La2PtPd5 (Pbam), La(Pd)^0 defect (site 1 of 3), 32-atom cell, from the pure elements by GGA-PBEsol => formation energy E_f 1.27 eV
Zr3SSe4Te (P3m1), I substituting for S, 1 in 4 by vdW-DF2 => N(E) within ~0.4 eV of EF 0.274 states/eV per atom